formula, case, functional, remark, Ta 4f7/2 chemical shift referenced to the substrate's own Ta 4f7/2 line [eV]
"bare θ-TaN(0001), ending in Ta", "surface Ta atom (bonded to H and 3 N, and to C of the adsorbate; level with the adsorbate-free surface's top heavy atom; one of 2 alike) beside reacted EtSH (split into C2H5 (on Ta), S (on Ta) and H (on Ta)), surface coverage 1.12 nm⁻²", PBEsol ΔSCF on r²SCAN+rVV10 geometries, "its lab check passed, but had no case like this; the surface is metastable, as it has a lower form; other products may be lower", -0.76